Simulation summary

HfO2/SiO2 gate stack on Si0.5Ge0.5(001) biaxially strained to Si, O atom (bonded to 1 Si at 1.60 Å and 2 Hf at 2.09 to 2.23 Å; 0.1 Å into the amorphous HfO2 from the SiO2/HfO2 interface nearest the channel's lower face) in a stack by HSE06 (remark: one small model of the interface; the alloy is an ordered stand-in) => IAO atomic charge of oxygen in the electronic ground state -0.86 e
m-HfO2(001) on a-SiO2, O atom (bonded to 4 Hf at 2.07 to 2.35 Å; 2.6 Å from the defect's centre; 2.4 Å into the monoclinic HfO2 from the interface) at an O vacancy (charge +2; 3.5 Å into the monoclinic HfO2 from the interface) in a stack by HSE06 (remark: one small model of the interface; atoms move off their sites; the defect has rebonded away from its first site) => IAO atomic charge of oxygen in the electronic ground state -0.82 e
a-SiO2 on a-InGaZnO4 (model 2), O atom (bonded to 2 Si at 1.62 to 1.64 Å and 1 In at 2.48 Å; 5.0 Å from the defect's centre; 0.5 Å into the amorphous SiO2 from the interface) at an O vacancy (charge 0; 2.9 Å into the amorphous SiO2 from the interface) in a stack by HSE06 (remark: one small model of the interface; includes a wider rearrangement of the stack; atoms move off their sites; the carrier is trapped on other atoms nearby) => IAO atomic charge of oxygen in the electronic ground state -0.90 e
HfSiO4 on (001) silicon, O atom (bonded to 1 Si at 1.62 Å and 2 Hf at 2.21 to 2.30 Å; 2.2 Å from the defect's centre; 5.3 Å into the amorphous HfSiO4 from the interface) at an O vacancy (charge 0; 5.7 Å into the amorphous HfSiO4 from the interface) in a stack by HSE06 (remark: one small model of the interface) => IAO atomic charge of oxygen in the electronic ground state -0.89 e
amorphous Al2O3 film on amorphous In3GaZn2O8, O atom (bonded to 1 H at 0.97 Å and 2 In at 2.10 to 2.15 Å; bonded to the added H; 1.1 Å into the amorphous In3GaZn2O8 from the interface) at an O vacancy with added 2 H (charge +4; 2.3 Å into the amorphous In3GaZn2O8 from the interface) in a stack by HSE06 (remark: one small model of the interface; includes a wider rearrangement of the stack; an unsure alignment; the passivant doesn't stay bonded at the defect; the defect has rebonded away from its first site) => IAO atomic charge of oxygen in the electronic ground state -0.72 e
Si(001)/SiO2/Hf0.5Zr0.5O2 stack, O atom (bonded to 3 Zr at 2.04 to 2.48 Å and 1 Hf at 2.07 Å; 0.2 Å from the defect's centre; 2.7 Å into the amorphous Hf0.5Zr0.5O2 from the SiO2/Hf0.5Zr0.5O2 interface nearest the channel's lower face) at an O vacancy (charge +2; 2.8 Å into the amorphous Hf0.5Zr0.5O2 from the SiO2/Hf0.5Zr0.5O2 interface nearest the channel's lower face) in a stack by HSE06 (remark: one small model of the interface; atoms move off their sites; the defect has rebonded away from its first site) => IAO atomic charge of oxygen in the electronic ground state -0.81 e
Si4O5N2 on (001) silicon, O atom (bonded to 3 Si at 1.75 to 1.92 Å; 4.7 Å from the defect's centre; 0.7 Å into the amorphous Si4O5N2 from the interface) at an N vacancy (charge +1; 1.6 Å into the amorphous Si4O5N2 from the interface) in a stack by HSE06 (remark: one small model of the interface) => IAO atomic charge of oxygen in the electronic ground state -0.81 e
amorphous HfO2 film on amorphous In2O3, O atom (bonded to 3 Hf at 2.06 to 2.40 Å; 1.9 Å from the defect's centre; 1.6 Å into the amorphous HfO2 from the interface) at an O vacancy (charge +2; at the interface) in a stack by HSE06 (remark: one small model of the interface; includes a wider rearrangement of the stack) => IAO atomic charge of oxygen in the electronic ground state -0.82 e